DFT results

## Sn₂Si₂CGe₃ in Pmm2
HISS results
cell volume per atom: 20.9 Å^3/atom

## PdAu₂Zn₂ in R3̄m, under biaxial strain of -0.5% in the (0001) plane
DFT-r2SCAN results
lowest optical phonon frequency at Γ (imaginary shown as negative): 93.99 cm-1

## Ba₃Sc₂Cu₂O₅S₂ in I4/mmm
DFT-PBEsol results
remark: without LO-TO splitting
top zone-centre optical mode: 709 cm-1

## GaAl₂N₃ in Imm2, +1.5% [001] uniaxial strain
MACE-MPA-0 (machine-learned potential) results
cell volume per atom: 11.0 Å^3/atom

## half-Heusler LuNiSb, at 4 GPa
DFT-PBEsol results
isotropic shear modulus μ (Hill approximation): 74.14 GPa
modulus of elasticity (Hill average): 185.7 GPa
elastic tensor component C11: 241.4 GPa
elastic tensor component C12: 66.75 GPa
elastic tensor component C44: 66.47 GPa

## tetragonal barium tungstate, (001)-plane biaxial strain: +3%, cell clamped out of plane
DD-r2SCANH results
computed energy band gap: 8.01 eV

## BeCd4Se5 in R3m
DFT-PBEsol results
cell volume per atom: 25.8 Å^3/atom

## Hf₂TaAl in P4/mmm
DFT-HSE06 results
remark: doubtful: it includes the strain energy of another functional's geometry
ΔHf: -0.15 eV/atom

## YLaAl₂O₆ in R3̄
mBEEF results
cell volume per atom: 13.6 Å^3/atom

## La4Pd2Zn2BC in I4/mmm
DFT-HSE06 results
D(E) averaged from about 0.2 eV below to about 0.2 eV above EF: 0.461 states/eV per atom
isotropic shear modulus μ (Hill approximation): 30.71 GPa
modulus of elasticity (Hill average): 80.57 GPa
elastic tensor component C11: 97.33 GPa
elastic tensor component C12: 66.61 GPa
elastic tensor component C13: 34.52 GPa

## PdCu₂Sn₄ in R3̄m
DFT-PBEsol results
bulk elastic modulus: 90 GPa

## Rb₂LiAlF₆ in Fm3̄m
DFT-PBEsol results
εs: 10.8

## La₂PtPb₃ in Imm2
HISS results
cell volume per atom: 30.1 Å^3/atom

## CuAgHgSiSeTe₃ in P1
DFT-r2SCAN results
lowest optical phonon frequency at Γ (imaginary shown as negative): 23.13 cm-1

## zinc metatitanate in P1̄, under biaxial strain of +2% in the (001) plane
DFT-PBEsol results
remark: without LO-TO splitting
top zone-centre optical mode: 840 cm-1

## Zn2P2O7 in C2/c
DFT-PBEsol results
εs: 8.3
lab value: static permittivity 7.5 (α, ceramic, at microwave frequencies, sintered at 875 C for 2 h)

## delta′-dititanium nitride, under biaxial strain of +1% in the (001) plane
DFT-r2SCAN results
lowest optical phonon frequency at Γ (imaginary shown as negative): 216.4 cm-1

## TaS2 in R-3m, +6.75% shear strain between [11-20] and [1-100]
rVV10 results
D(E) averaged from about 0.2 eV below to about 0.2 eV above EF: 0.534 states/eV per atom
mean Fermi velocity ⟨vF⟩: 5.098 10⁵ m/s
strain energy: 16.43 meV/atom
shear stress: 3.901 GPa

## BaS2 in Immm
DFT-PBEsol results
ΔHf: -1.45 eV/atom

## iodine monofluoride in Cmcm
MVS results
computed energy band gap: 1.48 eV

## CsSrCO₃F in P6̄m2
HSEsol results
computed smallest direct gap: 5.908 eV

## B₄P₂AsSb in Amm2
DFT (LDA) results
remark: doubtful: it includes the strain energy of another functional's geometry
ΔHf: -0.05 eV/atom

## In₄SiGe₃P₄ in Cm
DFT-PBEsol results
remark: doubtful: the gap is so narrow that the bands may be inverted
effective mass of electrons: 0.04 mₑ

## MoWB in Cmcm, at the lattice parameters of NbWB
DFT-r2SCAN results
D(E) averaged from about 0.2 eV below to about 0.2 eV above EF: 0.404 states/eV per atom
ρ × λ (directional average): 10.93 10⁻¹⁶ Ω m²

## BaAlAu₂Ga in I4̄m2
r2SCAN+D3(BJ)-ATM+SOC results
cell volume per atom: 22.6 Å^3/atom

## Mg2Co3Ga in R-3m
SevenNet-l3i5 (machine-learned potential) results
isotropic shear modulus μ (Hill approximation): 40.18 GPa
modulus of elasticity (Hill average): 106.8 GPa
elastic tensor component C11: 164.7 GPa
elastic tensor component C12: 77.25 GPa
elastic tensor component C13: 72.75 GPa
elastic tensor component C33: 163.3 GPa

## IrPdNi₂Si₂ in P4mm
DFT-HSE06 results
cell volume per atom: 12.2 Å^3/atom

## In₂Ga₂AlP₅ in I4̄m2, at the lattice parameters of In₂Ga₂AlAs₅
HLE17 results
computed energy band gap: 0.93 eV

## TiRh₄Al₃ in I4/mmm
DFT-r2SCAN results
D(E) averaged from about 0.2 eV below to about 0.2 eV above EF: 0.584 states/eV per atom

## Cd₇ZnS₈ in P3m1
DD-RSH-CAM results
computed smallest direct gap: 2.773 eV

## In4Al3NP6 in R3m, on the lattice of Ga4Al3NP6
DFT-r2SCAN results
mean NN distance: 2.272 angstrom
average first-shell bond length around the In site: 2.365 angstrom

## PdInSn in Cmmm
DFT-HSE06 results
cell volume per atom: 21.5 Å^3/atom